First-principles data

Formula & Symmetry & Case & Method & Remark & Result \\
\hline
gas-phase ion-pair formation e⁻ + NHEt → MeCH=NH⁺ + H⁻ + e⁻ & - & parent molecule: ethylaminyl radical & PBE0-D3(BJ)//ωB97X-D3(BJ) & not checked against measurements & thermochemical onset at 0 K 9.88 eV \\
amorphous In-Ga-Zn-O (In:Ga:Zn = 1:4:1) & - & O atom (bonded to 1 In and 3 Ga; 2.84 Å from the defect) at an O vacancy (charge 0; the missing O was bonded to 3 Ga; nearest metals Ga at 1.6 Å, Ga at 1.7 Å, Ga at 2.4 Å, Ga at 2.8 Å and Ga at 3.2 Å) & r²SCAN & such values missed their lab check; a learned potential made the glass & nuclear quadrupole coupling constant C_Q of ¹⁷O -1.11 MHz; quadrupolar asymmetry parameter η$_{Q}$ 0.42 \\
the gas-phase dissociation MoF(NH2) → MoF + NH2 & - & - & CCSD(T)//ωB97X-D3(BJ) & not checked against measurements & BDE(0 K) 3.56 eV \\
α-cristobalite SiO2(101) with 4.9 single silanols per nm² & - & surface O atom (bonded to Si; accepting an H bond from N, accepting an H bond from O; level with the adsorbate-free surface's top heavy atom) beside reacted Zr(NMe2)4 (turned into C8H26N4Zr (with H2 from the slab, on O)), coverage 0.61 per nm² & HSE06 ΔSCF on r2SCAN+rVV10 geometries & its lab check passed, but had no case like this; other products may be lower & O 1s binding energy (referenced to the vacuum level of the adsorbate-free surface, calibrated to one measured line) 534.93 eV; XPS chemical shift of O 1s from the substrate component -3.02 eV \\
elementary step AlH(CH$_{3}$)$_{2}$I* + * → AlH(CH$_{3}$)$_{2}$* + I* on Al$_{3}$Ti(110) with Al termination & - & - & harmonic transition-state theory on optB88-vdW//rev-vdW-DF2 & the same calculation in rev-vdW-DF2 missed its lab check on barriers; the path may not begin at the reactant's pose & lg(k$_{rev}$/s⁻¹) at 300 °C, site-normalised, unit coverages 10.8 \\
t-HfO$_{2}$ (101) slab in vacuum (P42/nmc, 8 cation layers) & - & indexed on a 3.6 × 3.6 × 5.2 Å cell, with 4 × (O replaced by 2 F) on each face per 45 Å² cell & r2SCAN+rVV10 & the same calculation in HSE06 missed its lab check; it may have no barrier to the lower form; only metastable; the k-mesh can miss a band edge & ionisation energy from the bulk band edge (face with the higher vacuum level) 8.26 eV; ionisation energy I from bulk E$_{v}$ at the face with lower E$_{vac}$ 8.11 eV \\
YMo$_{6}$Se$_{8}$ & R$\bar{3}$ & r2SCAN structure & GGA-PBEsol & - & ballistic conductance per unit area across the (0001) plane 0.230 ×10¹⁵ S/m²; ballistic conductance per unit area across the (10$\bar{1}$0) plane 0.0969 ×10¹⁵ S/m²; ballistic conductance per unit area across the (11$\bar{2}$0) plane 0.0973 ×10¹⁵ S/m²; ballistic conductance per unit area across the (10$\bar{1}$1) plane 0.148 ×10¹⁵ S/m² \\
the reaction SiI3* → SiI2* + I* on Si-terminated tetragonal WSi2(112) & - & - & harmonic transition-state theory on rev-vdW-DF2 & this method missed its lab check on barriers & log10(k$_{f}$/s⁻¹) at 200 °C 10.3; log10(k$_{f}$/s⁻¹) at 300 °C 10.8; log10(k$_{f}$/s⁻¹) at 400 °C 11.2 \\
[PtCl6]2- (solvent: water) & - & octahedral, S = 0 & B3LYP-D4/C-PCM with no outer waters & - & d(Pt–Cl) 2.373 angstrom \\
MnP-type nickel monosilicide & Pnma & Cd atom occupying a Ni lattice site & GGA-PBEsol & not checked against measurements & ΔE$_{f}$ at a hydrostatic volume change ΔV/V$_{0}$ = -1.5% 211 meV; ΔE$_{f}$ at a hydrostatic volume change ΔV/V$_{0}$ = +1.5% -205 meV; change in defect formation energy at -2% biaxial strain in the (001) plane 360 meV; change in defect formation energy at +2% biaxial strain in the (001) plane -342 meV; change in defect formation energy at -1% strain under uniaxial stress along [100] 44 meV; change in defect formation energy at +1% strain under uniaxial stress along [100] -45 meV \\
β-gallium oxide & - & interstitial N, net spin 0 μB at charge +3 and 1 μB at charge +2, in a metastable form at charge +3 & r²SCAN & the same atoms are lower as another defect & generalized coordinate change ΔQ, charge states +3/+2 2.97 amu^½ Å; largest atomic displacement between the +3 and +2 charge states 0.20 angstrom \\
bare W(100) & - & one impact of a neutral 8 eV He atom, incident along the normal, on a line that passes 0.70 Å from W at the top and 1.64 Å from W 1.5 Å below the top, slab at 0 K, depths below the host's highest atom, negative above it & r2SCAN molecular dynamics & one trajectory, not a mean & projectile depth at 19.8 fs -1.16 angstrom; projectile depth at 23.5 fs -1.38 angstrom; projectile depth at 30.5 fs -1.93 angstrom; projectile depth at 37.4 fs -2.53 angstrom; projectile depth at 40.8 fs -2.85 angstrom; projectile depth at 47.6 fs -3.49 angstrom \\
fluorine segregated at the Cu(111)∥Ru(0001) coincidence interface & - & one solute atom per 0.72 nm², matched at 13:12 surface cells, rotated by 16.1°, Ru strained by -2.7% and -2.7% & r²SCAN & not checked against measurements; an idealized interface, with no sites tried inside the Ru; the conductor would break within itself first & E$_{seg}$^FS, solute from a bulk substitutional site in Cu to the Cu fracture surface (negative = binding) -2.42 eV \\
isolated system of one neutral molybdenum atom and one neutral cesium atom & - & lowest electronic state found, spin-unrestricted & scalar-relativistic r2SCAN & - & difference between the numbers of majority- and minority-spin electrons at 1.4 Å 3; difference between the numbers of majority- and minority-spin electrons at 1.5 Å 3; difference between the numbers of majority- and minority-spin electrons at 1.6 Å 3; difference between the numbers of majority- and minority-spin electrons at 1.8 Å 3; difference between the numbers of majority- and minority-spin electrons at 2 Å 3; difference between the numbers of majority- and minority-spin electrons at 2.2 Å 5 \\
clean RuAl(110) surface & - & surface Al atom (bonded to 6 Ru and 4 Al, and to F and C of the adsorbate; level with the adsorbate-free surface's top heavy atom) beside reacted hexafluorobutadiene (split into 3 × F (on Al and Ru) and C4F3 (on Al and Ru)), coverage 1.00 per nm² & RPBE ΔSCF on r2SCAN+rVV10 geometries & its lab check passed, but had no case like this; its calibration, in a metal, may not carry over; other products may be lower & BE(Al 2p3/2) relative to the Fermi edge with single-line experimental calibration 72.85 eV \\
amorphous Si3N4 with 4.3 F and 4.3 NH per nm² & - & band of the antisymmetric Si-N stretch of NH bonded to two Si (mixed with the bend of NH bonded to two Si; one mode per cell), 1.2 nm² cell & GGA-PBEsol & not checked against measurements; one small patch, and a learned potential made the glass & out-of-plane IR intensity per cell 0.2 km/mol \\
gas-phase dissociation ZnMe(hmds)⁻ → Zn(hmds)⁻ + CH3 & - & hmds: bis(trimethylsilyl)amido & ωB97M-V//ωB97X-D3(BJ) & not checked against measurements; the ion is at best metastable & dissociation energy D_0 1.37 eV \\
unsaturated bond on a Ge atom bonded to three O atoms, close to the interface of GeO$_{2}$ on Ge(111) & - & 5.9 Å into the amorphous GeO2 from interface 2, total charge 0, reaction: Ge• + H2 → Ge-H + H & LC-ωPBE & one path at one site in one model; not checked against measurements & forward activation energy 1.01 eV; reverse barrier 0.19 eV; energy of reaction (final minus initial state) 0.83 eV \\
gaseous CoCp(CO) & - & name: carbonyl(cyclopentadienyl)cobalt & PBE0-D3(BJ)//ωB97X-D3(BJ) & not checked against measurements; the double hybrid and the other functionals disagree & vertical first electron affinity 0.36 eV \\
a-InGaZnO$_{4}$ at a low density of 4.75 g/cm³ & - & O atom (bonded to 1 In and 2 Ga at 1.83 to 2.10 Å) (the higher in coupling of 2 such), defect-free, quenched sample 6 & r2SCAN with semicore states & such values missed their lab check; a learned potential made the glass & nuclear quadrupole coupling constant C_Q of ¹⁷O 5.37 MHz \\
SiBrCl$_{2}$* → SiCl$_{2}$* + Br* on the Si/Ti-terminated C54-TiSi$_{2}$(131) surface (lattice parameters a < b < c) & - & - & RPBE//rev-vdW-DF2 & not checked against measurements & reaction energy with each species adsorbed separately -1.09 eV \\
aqueous Ge–H oxidation of Ge, modeled by the cluster GeH(GeH$_{3}$)$_{2}$-H, with HO$_{2}$⁻ as the oxidizing agent & - & 3 further explicit waters, etchant at 1 mol/L, one-step oxidation & ωB97M-V/C-PCM//B3LYP-D4 & this method missed its lab check & G$_{rel}$ of the reactant complex (RC) at 25 °C, with the infinitely separated reactants set to zero 29.9 kJ mol⁻¹; relative free energy of the product complex (PC) at 25 °C, with the sum of the isolated reactants set to zero -328.7 kJ mol⁻¹ \\
wurtzite GaN with Lu on 25% of the cation sites & - & stress-free, one quasi-random Ga36Lu12N48 cell & r2SCAN+rVV10 & - & mean net Bader charge of Ga 1.64 e; mean net Bader charge of Lu 1.95 e; mean net Bader charge of N -1.72 e \\
the aqueous cleavage of the Si-H bond of Si(BH3⁻)(SiH3)(OH)-H (a cluster model of silicon with boron) by OH⁻ & - & 3 further explicit waters, etchant at 1 mol/L, associative path & r2SCAN-D4/SMD//B3LYP-D4 & this method missed its lab check; continuum solvation is poor at so high a charge & G$_{rel}$ of the reactant complex (RC) at 25 °C, with the infinitely separated reactants set to zero 13.0 kJ mol⁻¹; Gibbs free energy of the first transition state (Si-O bond formation) relative to the separated reactants at 25 °C 71.6 kJ mol⁻¹; G$_{rel}$ of the 1st intermediate (adduct, T = 25 °C, referenced to separated reactants) 67.5 kJ mol⁻¹; relative free energy of TS2 at 25 °C (Si-H cleavage, separated reactants taken as zero) 71.5 kJ mol⁻¹; G(INT2) − G(separated reactants) at 25 °C (bond broken, new group on the center) 23.7 kJ mol⁻¹; Gibbs energy ΔG of transition state 3 (hydrogen transfer step) with respect to infinitely separated reactants at 25 °C 23.9 kJ mol⁻¹ \\